DFT results

We ran r2SCAN with spin-orbit coupling on cubic NaSrHgBi (space group F-43m) and found that its r2SCAN spin splitting at the conduction band minimum is 100 meV, its linear spin-splitting coefficient at the conduction band minimum (r2SCAN) is 2.09 eV Å, its Rashba character of the spin texture around the conduction band minimum in r²SCAN is 100 %, its single-axis share of the spin texture at the conduction band minimum in r²SCAN is 50 %, its r²SCAN-calculated overall uniaxial share of spin polarisation at the conduction band edge is 33 % and its valley splitting at the valence band maximum (r2SCAN) is 0.000 meV.